formula & symmetry & case & theory & density of states within about 0.4 eV of the Fermi energy [states/eV per atom] \\
\hline
CaIrPtSi2 & Cmme & - & GGA-PBEsol & 0.367 \\
Y$_4$HfN$_5$ & I4/m, tetragonal & N-site P (next to 2 Hf and 4 Y), site fraction 1/15 & BEEF-vdW & 0.150 \\
MoAl$_5$ & P6$_3$22, hexagonal & Mo-site Ag, site fraction 1/6 & r²SCAN & 0.264 \\
In$_5$SnSe$_6$ & Cm, monoclinic & middle dopant pair & HSE & 0.057 \\